Calculated properties

| Crystal | Space group | Case | Theory | Remark | Result | lab value |
|---|---|---|---|---|---|---|
| Hg7Se3Te4 | No. 160 | - | Stillinger-Weber (force field) | - | stiffness matrix element C44 14.31 GPa; VRH Poisson's ratio 0.345; polycrystalline longitudinal sound velocity 2.862 km/s; transverse acoustic velocity vT in polycrystalline form 1.392 km/s; Debye temperature from elastic constants 147.8 K | - |
| BaGeSi | No. 187 | - | PBEsol | doubtful | avg. Fermi velocity vF 4.941 10⁵ m/s | - |
| CdLiP | No. 166 | - | PBEsol | - | bulk modulus B 54 GPa | - |
| WNb3O8 | No. 221 | - | HSE06 | without LO-TO splitting | highest Γ-point phonon frequency 640 cm-1 | - |
| TaNb2Cr2Mo | Cmmm | +2.4% biaxial strain in the (010) plane, other dimensions held | PBEsol | - | lowest optical phonon frequency at Γ (imaginary shown as negative) 58.43 cm-1 | - |
| Sr2Ru4GaGeAs2 | Amm2 | - | SCAN+rVV10 | - | E_f -0.65 eV atom⁻¹ | - |
| SnInLa2 | No. 123 | with the lattice vectors of La2InGa | SCAN | - | density of electronic states g(E) within roughly 0.2 eV on either side of the Fermi level 0.915 states/eV per atom; avg. Fermi velocity vF 3.597 10⁵ m/s | - |
| Zn2HfO4 | Pbam | - | DSH | - | calculated bandgap energy 5.54 eV | - |
| Cu2NaKSe2 | No. 164 | biaxial ε∥ = -2%, (0001) plane | PET-OMAD-S+D3(BJ) (machine-learned potential) | - | average volume per atom 19.5 Å^3/atom | - |
| CsCl-type RhIn | Pm-3m | -0.8% biaxial strain in the (110) plane | LDA | - | density of electronic states g(E) within roughly 0.2 eV on either side of the Fermi level 0.590 states/eV per atom; avg. Fermi velocity vF 4.089 10⁵ m/s; energy relative to the unstrained structure 1.648 meV/atom; half-trace of the in-plane stress tensor (compression negative) -2.166 GPa | - |
| CO2 | No. 5 | biaxial ε∥ = -3%, (001) plane | SevenNet-l3i5 (machine-learned potential) | - | energy relative to the unstrained structure 14.16 meV/atom; half-trace of the in-plane stress tensor (compression negative) -8.130 GPa | - |
| In2Co6CN | No. 225 | - | r2SCAN | - | E_f 0.01 eV atom⁻¹ | - |
| HgCdRb2Sb2 | No. 187 | - | r2SCAN | without LO-TO splitting | highest Γ-point phonon frequency 160 cm-1 | - |
| SnMgN2 | No. 122 | - | PBEsol | - | average volume per atom 13.9 Å^3/atom | - |
| MnZnSe2 | P-4m2 | - | rVV10 | not the ground state | calculated density 4.891 g/cc; average nearest-neighbor distance 2.575 Å; lattice parameter a 4.229 Å; length of lattice vector c 5.281 Å; average distance from the Zn site to its 8 nearest neighbors 2.783 Å | Zn0.5Mn0.5Se (alloy, wurtzite, P63mc): density = 4.7869 g/cm³ (X-ray density, X-ray diffraction) |
| In2LiIr | No. 225 | - | WC | - | density of electronic states g(E) within roughly 0.2 eV on either side of the Fermi level 0.370 states/eV per atom; avg. Fermi velocity vF 8.838 10⁵ m/s | - |
| NiVBaP2 | No. 119 | +1.6% (110) biaxial strain, out-of-plane dimension fixed | PBEsol | - | net magnetic moment μ 0.19 μ_B/atom | - |
| AlCrSe3 | No. 36 | - | PBEsol+SOC | - | largest local magnetic moment (spin contribution) 2.968 μB; max. abs. orbital moment on a single atom 0.003 μB | - |
| MoZrN | No. 129 | 16 GPa | HSE06 | without LO-TO splitting | highest Γ-point phonon frequency 622 cm-1 | - |
| Sc2S | No. 164 | uniaxially strained by +1.2% along [1-100] | HSE06 | without LO-TO splitting | highest Γ-point phonon frequency 336 cm-1 | - |
| AgPdP | F-43m | - | r2SCAN | - | resistivity ρ at 300 K 20.0 uOhm cm | - |
| Rh2Ta | No. 65 | - | LDA | - | average volume per atom 14.4 Å^3/atom | - |
| TaCrSrBaO6 | No. 216 | 4 GPa | HSE12 | not the ground state | average volume per atom 12.3 Å^3/atom | - |
| Rh2CuAl5 | Pm | - | r2SCAN | - | resistivity ρ at 300 K 14.8 uOhm cm | - |